Relaxed structures from a DFT study of interstitial H in amorphous In-Hf oxide (In:Hf = 5:1)

They can include metastable forms and reference structures, such as a clean host or a free molecule. Learned potentials proposed many of the starting structures, and made any amorphous part.

A periodic cell (HHf10In50O95, charge +1), relaxed in r2SCAN:
156
Lattice="12.5342 0 0 0 12.5342 0 0 0 12.5342" pbc="T T T"
In 2.26 11.28 0.132
O 12.329 11.248 0.23
O 11.741 4.937 0.256
O 10.394 7.364 0.328
In 8.101 7.692 0.268
In 11.501 9.263 0.268
O 9.1 0.178 0.378
O 3.48 9.297 0.354
Hf 5.294 9.991 0.433
In 8.272 10.882 0.504
In 1.62 5.023 0.592
O 0.732 8.308 0.746
In 5.419 0.691 0.814
O 1.344 0.556 1.085
O 8.271 5.742 1.065
O 4.082 11.661 1.176
O 4.149 2.31 1.312
O 5.941 8.121 1.325
O 10.285 3.072 1.525
O 8.56 9.213 1.723
In 4.265 6.913 1.833
In 8.782 1.582 1.923
O 0.983 3.337 2.01
O 3.313 4.976 2.027
In 11.154 5.919 1.986
O 6.971 0.442 2.079
In 5.247 3.879 2.149
Hf 12.476 11.839 2.225
O 10.903 0.48 2.335
O 0.815 6.164 2.311
O 11.624 9.958 2.446
In 2.413 1.72 2.51
O 1.675 10.518 2.49
In 11.832 2.311 2.691
O 7.405 3.383 2.671
Hf 0.939 8.522 2.713
O 5.708 10.425 2.728
O 5.83 5.794 2.91
O 2.99 8.112 2.942
Hf 8.063 5.317 2.99
O 11.412 7.596 3.183
In 3.637 10.992 3.195
In 6.75 8.676 3.308
In 9.906 9.132 3.428
O 10.027 4.982 3.529
O 0.744 0.609 3.634
In 1.829 4.821 3.586
O 3.576 0.474 3.82
O 8.293 7.315 3.819
In 6.917 11.985 3.924
O 8.486 1.043 3.995
O 8.255 10.239 4.182
O 2.469 2.972 4.307
O 5.126 3.436 4.378
O 11.534 2.269 4.792
In 7.187 2.742 4.836
O 1.056 8.309 4.75
O 5.428 7.844 4.874
O 5.959 1.016 5.029
O 7.351 5.014 5.009
In 5.215 5.503 5.059
O 3.057 5.884 5.12
In 3.175 8.086 5.072
O 0.252 5.062 5.219
In 11.807 7.08 5.168
O 3.705 10.218 5.158
O 11.119 11.785 5.196
Hf 3.978 1.895 5.27
In 9.817 0.936 5.521
In 10.759 4.108 5.501
O 10.43 8.902 5.479
Hf 0.161 0.533 5.563
O 9.022 2.927 5.92
O 6.525 11.003 5.922
In 8.211 6.645 5.961
O 10.254 6.123 6.164
O 1.97 1.084 6.256
In 8.578 10.221 6.301
O 0.914 11.246 6.267
H 0.907 8.064 6.427
In 1.922 4.619 6.554
In 5.596 9.247 6.55
In 11.779 10.085 6.553
In 2.942 11.551 6.56
O 3.571 3.278 6.879
O 7.57 8.359 6.942
O 8.509 12.461 6.89
O 4.278 0.591 6.984
O 0.142 7.787 6.971
In 6.37 0.318 7.102
O 11.38 0.961 7.249
O 6.659 2.548 7.164
O 5.328 5.522 7.164
O 3.724 8.411 7.186
O 10.631 3.931 7.718
O 10.042 10.403 7.813
In 8.469 3.392 8.002
O 8.222 5.713 7.991
In 2.447 1.821 8.148
O 1.031 3.407 8.086
O 2.056 5.907 8.203
In 5.278 3.672 8.298
In 10.327 5.891 8.305
In 4.003 6.606 8.346
O 5.738 10.176 8.465
O 12.406 9.732 8.615
In 9.811 12.47 8.558
In 11.727 2.435 8.75
O 2.879 11.38 8.672
In 0.728 7.832 8.978
In 7.58 7.5 9.127
O 6.287 0.149 9.246
O 9.524 1.927 9.272
O 12.122 6.087 9.303
In 3.891 9.581 9.311
O 0.884 1.007 9.463
O 4.004 2.223 9.456
O 8.257 9.481 9.484
In 0.866 11.383 9.536
O 9.837 7.505 9.562
O 5.423 7.639 9.55
O 7.109 3.494 9.736
O 2.665 7.958 9.738
In 1.285 4.715 9.832
Hf 10.352 9.52 9.751
O 4.349 4.906 9.875
O 11.264 11.635 9.913
In 4.375 0.196 10.104
Hf 6.866 10.752 10.156
O 8.51 12.059 10.272
O 12.199 3.481 10.529
In 7.633 1.487 10.562
O 11.877 8.402 10.785
O 9.874 4.967 10.917
O 4.787 10.64 10.884
O 1.727 10.177 10.995
O 7.33 6.567 11.111
In 5.203 6.32 11.224
Hf 11.331 6.393 11.251
O 2.809 0.406 11.409
In 4.325 3.237 11.401
O 0.985 6.189 11.421
O 5.651 1.596 11.494
In 1.155 1.679 11.586
O 2.226 3.565 11.596
In 7.759 4.564 11.616
O 9.899 10.104 11.732
In 2.138 8.126 11.78
In 10.731 12.268 11.802
O 7.047 9.345 11.859
O 11.653 1.559 12.034
O 8.634 2.713 12.043
Hf 10.651 3.321 12.033
O 6.486 11.653 12.273
O 3.537 6.595 12.402
O 5.699 4.508 12.462

A periodic cell (HHf10In50O95, charge +1), relaxed in HSE06:
156
Lattice="12.5342 0 0 0 12.5342 0 0 0 12.5342" pbc="T T T"
In 2.292 11.285 0.112
O 12.331 11.235 0.236
O 11.732 4.92 0.28
O 10.412 7.356 0.343
In 8.086 7.684 0.287
In 11.521 9.253 0.263
O 9.133 0.128 0.405
O 3.463 9.343 0.355
Hf 5.295 9.997 0.448
In 8.294 10.845 0.463
In 1.575 4.973 0.608
O 0.748 8.299 0.749
In 5.438 0.694 0.811
O 1.371 0.524 1.086
O 8.246 5.75 1.071
O 4.097 11.673 1.184
O 4.168 2.298 1.333
O 5.933 8.147 1.366
O 10.274 3.019 1.525
O 8.573 9.208 1.717
In 4.27 6.9 1.823
In 8.813 1.524 1.943
O 0.975 3.306 2.008
O 3.293 4.973 1.99
In 11.161 5.936 1.999
O 6.968 0.483 2.094
In 5.241 3.872 2.153
Hf 12.502 11.822 2.222
O 10.93 0.462 2.338
O 0.801 6.129 2.322
O 11.629 9.948 2.441
In 2.419 1.71 2.502
O 1.682 10.504 2.53
In 11.832 2.292 2.695
O 7.391 3.399 2.693
Hf 0.952 8.515 2.721
O 5.709 10.446 2.76
O 5.801 5.782 2.909
O 2.99 8.072 2.938
Hf 8.05 5.322 2.996
O 11.424 7.598 3.206
In 3.64 11.012 3.205
In 6.748 8.695 3.324
In 9.913 9.133 3.428
O 10.021 4.988 3.51
O 0.739 0.608 3.638
In 1.847 4.82 3.589
O 3.568 0.477 3.823
O 8.284 7.327 3.82
In 6.923 11.992 3.921
O 8.497 1.031 4.006
O 8.262 10.239 4.185
O 2.482 2.969 4.276
O 5.128 3.439 4.389
O 11.52 2.283 4.788
In 7.183 2.744 4.821
O 1.083 8.289 4.755
O 5.431 7.859 4.877
O 5.968 1.019 5.023
O 7.344 5.042 5.013
In 5.213 5.499 5.061
O 3.061 5.878 5.119
In 3.194 8.088 5.062
O 0.262 5.065 5.235
In 11.833 7.097 5.185
O 3.681 10.225 5.159
O 11.1 11.814 5.229
Hf 3.973 1.897 5.266
In 9.805 0.958 5.547
In 10.754 4.123 5.488
O 10.457 8.922 5.475
Hf 0.148 0.547 5.564
O 9.009 2.949 5.905
O 6.529 11 5.93
In 8.226 6.659 5.954
O 10.267 6.138 6.153
O 1.959 1.087 6.264
In 8.571 10.235 6.297
O 0.894 11.261 6.278
H 0.926 8.092 6.43
In 1.919 4.64 6.571
In 5.606 9.244 6.559
In 11.757 10.118 6.565
In 2.923 11.555 6.554
O 3.545 3.274 6.873
O 7.582 8.366 6.929
O 8.501 12.474 6.898
O 4.272 0.578 6.957
O 0.177 7.799 6.981
In 6.361 0.325 7.087
O 6.652 2.553 7.164
O 5.297 5.501 7.157
O 3.743 8.398 7.175
O 11.37 0.986 7.256
O 10.616 3.949 7.705
O 10.019 10.418 7.814
In 8.457 3.409 7.985
O 8.235 5.728 7.979
In 2.426 1.835 8.142
O 1.021 3.418 8.096
O 2.073 5.892 8.231
In 5.262 3.665 8.281
In 10.337 5.905 8.29
In 4.006 6.608 8.339
O 5.731 10.15 8.476
O 12.378 9.739 8.621
In 9.794 12.477 8.568
In 11.709 2.457 8.738
O 2.863 11.358 8.657
In 0.712 7.85 8.995
In 7.591 7.501 9.127
O 6.266 0.138 9.225
O 9.503 1.935 9.233
O 12.121 6.098 9.312
In 3.887 9.588 9.305
O 3.993 2.212 9.437
O 0.886 1.001 9.457
O 9.835 7.514 9.522
O 5.44 7.602 9.528
O 8.249 9.48 9.501
In 0.858 11.383 9.533
O 7.11 3.499 9.722
O 2.65 7.983 9.737
Hf 10.348 9.519 9.747
In 1.267 4.715 9.84
O 4.366 4.884 9.869
O 11.247 11.647 9.916
In 4.374 0.202 10.096
Hf 6.853 10.754 10.157
O 8.48 12.079 10.271
In 7.618 1.505 10.527
O 12.172 3.49 10.516
O 11.869 8.387 10.787
O 4.786 10.644 10.88
O 9.874 4.975 10.955
O 1.704 10.188 10.997
O 7.34 6.563 11.115
In 5.226 6.296 11.196
Hf 11.34 6.377 11.27
O 2.81 0.402 11.39
In 4.328 3.235 11.378
O 0.998 6.163 11.446
O 5.639 1.584 11.482
In 1.165 1.665 11.567
O 2.223 3.544 11.589
In 7.763 4.559 11.614
O 9.92 10.093 11.726
In 2.159 8.128 11.791
In 10.757 12.264 11.818
O 7.04 9.334 11.869
O 11.676 1.557 12.021
O 8.639 2.706 12.003
Hf 10.646 3.308 12.041
O 6.494 11.635 12.296
O 5.703 4.488 12.441
O 3.607 6.656 12.38

A periodic cell (HHf10In50O95, charge +1), relaxed in r2SCAN:
156
Lattice="12.5342 0 0 0 12.5342 0 0 0 12.5342" pbc="T T T"
In 8.254 7.677 0.114
O 11.736 4.893 0.23
O 10.509 7.402 0.195
In 2.273 11.265 0.207
O 3.438 9.335 0.305
Hf 5.284 9.978 0.416
O 9.115 0.062 0.472
In 8.286 10.787 0.509
O 11.884 11.226 0.462
In 1.588 4.991 0.598
In 5.451 0.689 0.794
O 0.693 8.354 0.853
O 1.311 0.573 1.008
O 8.292 5.765 1.005
O 4.103 11.676 1.168
O 4.139 2.307 1.272
O 5.842 8.149 1.325
O 10.232 3.036 1.462
O 8.567 9.108 1.678
In 8.782 1.534 1.933
In 11.223 6.048 1.9
In 4.221 6.913 1.876
O 0.978 3.354 2.004
O 3.299 4.966 2.03
O 6.939 0.487 2.11
In 5.245 3.872 2.142
Hf 12.417 12.001 2.208
O 0.828 6.177 2.318
O 1.664 10.593 2.41
O 10.86 0.616 2.461
In 2.399 1.757 2.483
O 7.404 3.387 2.636
In 11.775 2.469 2.721
O 5.687 10.433 2.728
Hf 0.957 8.635 2.803
Hf 8.115 5.295 2.922
O 5.815 5.796 2.877
O 2.935 8.134 3.013
O 11.469 7.711 3.151
O 11.653 10.318 3.211
In 3.644 11.022 3.22
In 6.713 8.649 3.257
O 10.091 4.97 3.365
In 9.829 9.03 3.4
O 0.746 0.748 3.592
In 1.828 4.849 3.597
O 3.553 0.506 3.79
O 8.284 7.297 3.753
In 6.91 11.976 3.921
O 8.459 1.044 4.023
O 8.214 10.216 4.103
H 11.412 10.869 4.073
O 2.459 3.005 4.333
O 5.118 3.429 4.367
O 11.539 2.329 4.801
In 7.181 2.744 4.828
O 7.353 4.999 4.935
O 5.43 7.834 4.859
O 1.005 8.39 4.9
O 5.942 1.019 5.031
In 5.222 5.504 5.027
O 3.074 5.909 5.131
O 0.276 5.115 5.24
In 11.864 7.153 5.235
In 3.126 8.105 5.168
O 3.734 10.219 5.184
O 11.108 11.814 5.206
Hf 3.972 1.88 5.273
In 10.75 4.149 5.449
O 10.394 9.009 5.432
Hf 0.191 0.578 5.526
In 9.82 0.973 5.522
O 9.031 2.953 5.904
O 10.173 6.116 5.886
In 8.151 6.654 5.886
O 6.591 11.026 5.905
O 0.969 11.261 5.895
In 8.699 10.22 6.234
O 1.966 1.109 6.283
In 1.946 4.608 6.536
In 5.66 9.272 6.494
In 11.979 9.95 6.536
In 2.891 11.514 6.616
O 3.599 3.277 6.892
O 7.609 8.377 6.891
O 8.583 12.401 6.902
O 4.279 0.554 6.967
In 6.399 0.305 7.089
O 11.424 1 7.217
O 6.712 2.528 7.172
O 5.382 5.502 7.151
O 3.816 8.403 7.212
O 11.879 7.722 7.272
O 10.67 4.062 7.671
O 10.195 10.332 7.81
O 8.321 5.741 7.889
In 8.533 3.49 7.983
In 10.51 6.154 8.03
O 1.081 3.452 8.111
O 2.05 5.991 8.138
In 2.451 1.828 8.164
O 0.699 9.841 8.231
In 5.307 3.641 8.289
In 4.035 6.564 8.33
O 5.795 10.196 8.432
In 9.955 12.437 8.508
In 11.723 2.531 8.7
O 3.007 11.396 8.744
In 0.792 7.804 8.77
In 7.559 7.371 9.078
O 6.338 0.133 9.249
O 9.566 1.92 9.198
In 3.982 9.508 9.229
O 12.165 5.974 9.311
O 0.851 1.001 9.397
O 8.184 9.393 9.418
O 4.018 2.193 9.462
O 5.429 7.609 9.536
O 9.747 7.366 9.642
In 0.982 11.373 9.611
O 7.121 3.513 9.703
Hf 10.188 9.409 9.676
In 1.329 4.735 9.85
O 2.658 8.014 9.782
O 4.312 4.901 9.861
O 11.341 11.425 9.873
In 4.374 0.152 10.079
Hf 6.876 10.731 10.143
O 8.611 12.035 10.252
In 7.635 1.486 10.461
O 12.242 3.439 10.55
O 11.881 8.347 10.45
O 4.809 10.595 10.854
O 9.833 4.865 10.954
Hf 11.287 6.282 11.133
O 7.311 6.51 11.08
In 5.196 6.306 11.242
O 2.667 0.231 11.267
O 1.246 10.144 11.313
In 4.317 3.212 11.405
O 5.627 1.552 11.457
In 1.097 1.655 11.509
O 0.988 6.201 11.46
O 2.226 3.53 11.593
In 7.753 4.512 11.634
O 9.836 9.95 11.632
In 10.564 12.214 11.646
In 2.119 8.085 11.806
O 7.051 9.303 11.84
O 11.577 1.448 11.926
O 8.604 2.617 12.001
Hf 10.637 3.252 12.016
In 11.759 9.294 12.333
O 6.512 11.616 12.271
O 5.694 4.477 12.447
O 3.547 6.599 12.427

A periodic cell (HHf10In50O95, charge +1), relaxed in HSE06:
156
Lattice="12.5342 0 0 0 12.5342 0 0 0 12.5342" pbc="T T T"
In 8.25 7.668 0.134
O 11.734 4.89 0.244
O 10.506 7.395 0.206
In 2.296 11.271 0.193
O 3.434 9.362 0.292
Hf 5.287 9.981 0.424
O 9.13 0.034 0.482
In 8.309 10.761 0.481
O 11.879 11.212 0.478
In 1.551 4.952 0.608
In 5.465 0.686 0.788
O 0.704 8.339 0.84
O 1.33 0.549 1.014
O 8.257 5.768 1.007
O 4.116 11.678 1.172
O 4.156 2.293 1.295
O 5.835 8.184 1.379
O 10.226 3.005 1.467
O 8.588 9.113 1.675
In 8.809 1.492 1.948
In 11.222 6.056 1.91
In 4.235 6.9 1.857
O 0.97 3.329 2.002
O 3.28 4.967 1.993
O 6.939 0.521 2.117
In 5.236 3.863 2.147
Hf 12.439 11.986 2.215
O 0.814 6.149 2.327
O 1.671 10.569 2.426
O 10.883 0.606 2.454
In 2.402 1.748 2.48
In 11.778 2.45 2.72
O 7.389 3.404 2.656
Hf 0.984 8.603 2.795
O 5.685 10.464 2.767
Hf 8.094 5.307 2.926
O 5.785 5.782 2.877
O 2.943 8.087 3.001
O 11.474 7.717 3.159
O 11.626 10.33 3.217
In 3.643 11.039 3.225
O 10.075 4.991 3.349
In 6.706 8.679 3.284
In 9.826 9.03 3.408
O 0.746 0.738 3.605
In 1.847 4.848 3.597
O 3.548 0.506 3.793
O 8.268 7.315 3.756
In 6.911 11.988 3.918
O 8.468 1.039 4.028
O 8.212 10.22 4.109
H 11.399 10.862 4.066
O 2.479 3.001 4.295
O 5.122 3.434 4.377
O 11.525 2.341 4.794
In 7.179 2.749 4.811
O 7.346 5.028 4.941
O 5.426 7.851 4.867
O 1.031 8.364 4.879
O 5.952 1.027 5.026
In 5.22 5.502 5.029
O 3.078 5.906 5.132
O 0.29 5.112 5.246
In 11.886 7.157 5.233
In 3.146 8.107 5.157
O 3.697 10.225 5.177
O 11.097 11.846 5.229
Hf 3.97 1.886 5.268
In 10.744 4.158 5.44
O 10.398 9.028 5.437
Hf 0.176 0.583 5.536
In 9.81 0.987 5.538
O 9.02 2.968 5.892
O 10.19 6.124 5.877
In 8.173 6.666 5.881
O 6.588 11.025 5.913
O 0.944 11.272 5.957
In 8.691 10.23 6.231
O 1.962 1.111 6.287
In 5.672 9.268 6.508
In 1.941 4.633 6.554
In 11.949 9.966 6.557
In 2.886 11.527 6.606
O 4.28 0.547 6.944
O 3.571 3.278 6.884
O 7.619 8.383 6.876
O 8.578 12.409 6.903
In 6.394 0.313 7.076
O 5.353 5.48 7.142
O 11.414 1.025 7.229
O 6.705 2.531 7.17
O 3.828 8.397 7.205
O 11.901 7.703 7.261
O 10.657 4.075 7.659
O 10.171 10.345 7.816
O 8.33 5.757 7.88
In 8.521 3.501 7.967
In 10.523 6.158 8.023
O 1.072 3.463 8.121
In 2.433 1.843 8.157
O 2.061 5.99 8.165
In 5.295 3.633 8.273
In 4.042 6.563 8.317
O 0.612 9.831 8.273
O 5.799 10.169 8.444
In 9.937 12.448 8.514
In 11.704 2.551 8.691
O 2.997 11.372 8.73
In 0.783 7.804 8.782
In 7.577 7.372 9.085
O 6.324 0.124 9.233
O 9.547 1.929 9.166
In 3.989 9.506 9.229
O 12.166 5.982 9.322
O 0.869 0.991 9.4
O 4.012 2.179 9.439
O 8.189 9.388 9.438
O 5.443 7.576 9.514
O 9.761 7.372 9.618
In 0.97 11.37 9.604
O 7.123 3.513 9.688
Hf 10.196 9.414 9.678
O 4.327 4.879 9.847
O 2.644 8.044 9.782
In 1.309 4.731 9.859
O 11.321 11.453 9.876
In 4.369 0.147 10.062
Hf 6.875 10.734 10.147
O 8.591 12.053 10.253
In 7.625 1.496 10.435
O 12.219 3.439 10.536
O 11.88 8.339 10.471
O 4.82 10.597 10.848
O 9.835 4.877 10.984
Hf 11.29 6.284 11.149
O 7.322 6.507 11.08
In 5.217 6.275 11.208
O 2.692 0.245 11.274
O 1.241 10.171 11.315
O 5.62 1.538 11.448
In 4.319 3.2 11.38
In 1.109 1.64 11.496
O 1.011 6.179 11.475
O 2.224 3.51 11.583
In 7.756 4.507 11.626
O 9.856 9.953 11.627
In 10.586 12.218 11.666
In 2.141 8.081 11.81
O 11.6 1.451 11.925
O 7.054 9.29 11.855
O 8.614 2.619 11.962
Hf 10.635 3.248 12.023
In 11.777 9.295 12.333
O 6.523 11.598 12.291
O 5.695 4.454 12.419
O 3.615 6.65 12.402

A periodic cell (HHf10In50O95, charge -1), relaxed in r2SCAN:
156
Lattice="12.5342 0 0 0 12.5342 0 0 0 12.5342" pbc="T T T"
In 2.226 11.282 0.15
O 11.769 4.913 0.227
In 8.149 7.669 0.214
O 12.328 11.26 0.24
O 10.388 7.343 0.318
In 11.5 9.261 0.256
O 9.141 0.115 0.429
O 3.447 9.266 0.355
Hf 5.262 9.977 0.399
In 8.271 10.847 0.462
In 1.605 5.036 0.586
In 5.375 0.683 0.784
O 0.748 8.351 0.756
O 8.231 5.723 1.03
O 1.327 0.574 1.092
O 4.06 11.641 1.17
O 4.125 2.315 1.325
O 5.87 8.128 1.304
O 10.282 3.025 1.47
O 8.527 9.18 1.674
In 8.74 1.593 1.876
In 11.136 5.927 1.923
In 4.162 6.986 1.878
O 0.977 3.353 2.035
O 3.275 5.002 2.032
O 6.915 0.494 2.068
In 5.222 3.904 2.138
Hf 12.458 11.834 2.237
O 0.799 6.195 2.321
O 10.908 0.487 2.367
O 11.582 9.96 2.409
In 2.398 1.716 2.53
O 1.66 10.511 2.484
O 7.372 3.39 2.644
In 11.819 2.317 2.667
Hf 0.885 8.504 2.73
O 5.664 10.422 2.73
O 5.772 5.822 2.88
Hf 8.062 5.318 2.959
O 11.363 7.571 3.159
O 2.883 8.077 3.153
In 3.611 10.954 3.21
In 6.734 8.669 3.262
O 10.011 4.894 3.39
In 9.864 9.115 3.361
O 0.768 0.583 3.649
In 1.805 4.841 3.589
O 8.295 7.301 3.726
O 3.587 0.459 3.821
In 6.899 12 3.889
O 8.479 1.063 3.96
O 8.209 10.266 4.094
O 2.452 2.994 4.338
O 5.1 3.459 4.375
O 11.555 2.278 4.767
In 7.184 2.772 4.827
O 0.711 8.614 4.798
O 5.592 7.815 4.885
O 5.971 1.045 5.023
O 7.318 5.011 4.961
In 5.182 5.571 5.023
O 3.02 5.925 5.15
O 0.254 5.099 5.227
In 11.757 7.118 5.186
O 3.633 10.179 5.191
O 11.147 11.795 5.173
Hf 3.992 1.893 5.265
In 10.741 4.105 5.426
In 2.833 8.149 5.357
O 10.304 9.004 5.391
In 9.828 0.938 5.47
Hf 0.163 0.515 5.58
O 9.034 2.919 5.906
O 10.096 6.045 5.872
In 8.109 6.684 5.899
O 6.547 11.044 5.886
O 2.006 1.08 6.24
In 8.677 10.244 6.231
O 0.897 11.287 6.403
In 1.946 4.564 6.519
In 5.714 9.251 6.49
In 11.874 9.905 6.497
In 2.955 11.569 6.574
O 3.601 3.254 6.885
H 1.737 8.095 6.892
O 7.662 8.405 6.949
O 8.557 12.444 6.865
O 4.317 0.59 6.975
In 6.416 0.325 7.094
O 5.368 5.486 7.142
O 11.39 1.012 7.225
O 6.72 2.554 7.172
O 11.763 7.649 7.189
O 4.007 8.394 7.256
O 10.663 4.065 7.67
O 10.138 10.395 7.786
O 8.314 5.792 7.948
In 8.534 3.507 7.988
In 10.488 6.145 8.038
In 2.456 1.812 8.146
O 1.04 3.39 8.064
O 2.149 5.811 8.194
In 5.311 3.646 8.289
In 4.089 6.567 8.374
In 0.882 7.707 8.504
O 5.867 10.196 8.458
In 9.881 12.454 8.524
O 12.524 9.659 8.588
In 11.7 2.514 8.691
O 2.978 11.354 8.682
In 7.651 7.485 9.149
O 6.311 0.161 9.243
O 9.559 1.951 9.207
O 12.202 6.059 9.299
In 4.007 9.51 9.251
O 0.931 0.96 9.437
O 4.026 2.205 9.445
O 8.345 9.464 9.495
In 0.915 11.327 9.464
O 5.474 7.635 9.596
O 7.146 3.519 9.714
O 9.885 7.431 9.664
O 2.678 7.948 9.675
Hf 10.46 9.469 9.709
In 1.296 4.716 9.845
O 4.409 4.9 9.887
O 11.313 11.591 9.885
In 4.378 0.151 10.082
Hf 6.927 10.738 10.133
O 8.556 12.092 10.253
In 7.638 1.503 10.5
O 12.226 3.444 10.507
O 11.893 8.415 10.83
O 4.817 10.6 10.856
O 9.858 4.93 10.972
O 1.729 10.209 11.008
O 7.337 6.539 11.108
Hf 11.331 6.412 11.151
In 5.207 6.33 11.284
O 2.866 0.431 11.449
In 4.323 3.221 11.389
O 0.995 6.189 11.44
O 5.665 1.601 11.482
In 1.155 1.651 11.542
O 2.229 3.554 11.587
In 7.77 4.539 11.628
In 2.062 8.145 11.682
O 9.912 10.103 11.7
O 7.051 9.325 11.835
In 10.726 12.238 11.761
O 11.653 1.524 11.986
O 8.626 2.659 12.033
Hf 10.667 3.312 12.005
O 6.482 11.643 12.27
O 3.51 6.616 12.415
O 5.692 4.488 12.464

A periodic cell (HHf10In50O95, charge -1), relaxed in HSE06:
156
Lattice="12.5342 0 0 0 12.5342 0 0 0 12.5342" pbc="T T T"
In 2.266 11.281 0.143
O 11.759 4.909 0.247
In 8.149 7.67 0.228
O 12.329 11.25 0.246
O 10.392 7.341 0.33
In 11.517 9.255 0.258
O 9.159 0.096 0.421
O 3.437 9.311 0.356
Hf 5.267 9.984 0.408
In 8.291 10.833 0.435
In 1.553 4.99 0.602
In 5.403 0.687 0.781
O 0.755 8.326 0.755
O 8.199 5.736 1.033
O 1.357 0.541 1.094
O 4.087 11.654 1.177
O 4.147 2.298 1.352
O 5.86 8.166 1.356
O 10.275 2.983 1.474
O 8.549 9.19 1.666
In 8.778 1.538 1.897
In 11.137 5.945 1.935
In 4.17 6.975 1.867
O 0.968 3.321 2.033
O 3.251 5 1.994
O 6.935 0.503 2.068
In 5.21 3.899 2.141
Hf 12.483 11.821 2.23
O 0.779 6.16 2.335
O 10.924 0.467 2.356
O 11.598 9.951 2.412
In 2.402 1.706 2.525
O 1.672 10.503 2.507
In 11.819 2.295 2.674
O 7.354 3.404 2.662
Hf 0.901 8.501 2.73
O 5.665 10.452 2.776
O 5.741 5.808 2.878
Hf 8.042 5.325 2.96
O 2.891 8.046 3.135
O 11.367 7.577 3.175
In 3.617 10.972 3.221
In 6.727 8.693 3.285
O 9.997 4.909 3.372
In 9.871 9.12 3.361
In 1.82 4.835 3.591
O 0.75 0.59 3.651
O 8.279 7.316 3.726
O 3.571 0.46 3.827
In 6.905 12.005 3.89
O 8.483 1.062 3.971
O 8.213 10.267 4.093
O 2.464 2.986 4.308
O 5.1 3.464 4.389
O 11.528 2.292 4.763
In 7.171 2.779 4.813
O 0.763 8.552 4.791
O 5.575 7.828 4.885
O 5.975 1.047 5.014
O 7.311 5.04 4.965
In 5.182 5.574 5.026
O 0.267 5.09 5.239
O 3.021 5.918 5.151
In 11.791 7.117 5.189
O 3.601 10.188 5.191
O 11.107 11.834 5.207
Hf 3.984 1.891 5.263
In 2.863 8.147 5.341
In 10.728 4.119 5.413
O 10.325 9.04 5.385
In 9.806 0.965 5.497
Hf 0.138 0.518 5.582
O 9.014 2.945 5.896
O 10.118 6.061 5.862
In 8.139 6.697 5.886
O 6.558 11.038 5.895
In 8.683 10.26 6.221
O 1.986 1.07 6.256
O 0.869 11.279 6.38
In 1.942 4.585 6.539
In 5.733 9.244 6.501
In 11.852 9.914 6.535
In 2.924 11.567 6.573
O 4.308 0.57 6.945
O 3.568 3.246 6.881
H 1.758 8.123 6.912
O 7.679 8.413 6.921
O 8.55 12.454 6.875
In 6.404 0.326 7.081
O 5.332 5.462 7.136
O 11.389 1.037 7.239
O 6.706 2.554 7.17
O 11.773 7.657 7.184
O 4.02 8.386 7.245
O 10.641 4.087 7.658
O 10.121 10.405 7.798
O 8.325 5.812 7.934
In 8.515 3.521 7.974
In 10.501 6.16 8.033
In 2.43 1.821 8.144
O 1.03 3.402 8.079
O 2.156 5.81 8.215
In 5.291 3.635 8.272
In 4.089 6.567 8.364
In 0.893 7.722 8.499
O 5.87 10.17 8.464
In 9.873 12.462 8.531
O 12.513 9.664 8.606
In 11.672 2.548 8.678
O 2.968 11.329 8.672
O 6.288 0.15 9.225
O 9.537 1.958 9.17
In 7.664 7.477 9.154
In 4.014 9.506 9.24
O 12.211 6.084 9.304
O 0.951 0.943 9.446
O 4.015 2.19 9.426
O 8.341 9.448 9.515
In 0.914 11.32 9.485
O 5.493 7.597 9.569
O 7.145 3.523 9.698
O 9.892 7.429 9.654
O 2.681 7.967 9.682
Hf 10.454 9.473 9.722
In 1.276 4.72 9.853
O 4.416 4.879 9.874
O 11.3 11.605 9.892
In 4.372 0.146 10.068
Hf 6.92 10.735 10.133
O 8.528 12.103 10.235
In 7.628 1.514 10.472
O 12.189 3.463 10.488
O 11.875 8.413 10.845
O 4.822 10.595 10.848
O 9.857 4.944 11.006
O 1.708 10.213 11.026
O 7.344 6.538 11.115
Hf 11.332 6.415 11.16
In 5.225 6.304 11.251
O 2.877 0.42 11.441
In 4.325 3.215 11.362
In 1.176 1.631 11.53
O 5.659 1.591 11.471
O 1.012 6.167 11.459
O 2.224 3.532 11.577
In 7.772 4.538 11.625
In 2.088 8.144 11.695
O 9.93 10.108 11.704
O 7.05 9.315 11.848
In 10.757 12.243 11.779
O 11.685 1.532 11.979
O 8.637 2.663 11.988
Hf 10.664 3.308 12.011
O 6.492 11.628 12.281
O 5.691 4.468 12.44
O 3.581 6.675 12.395
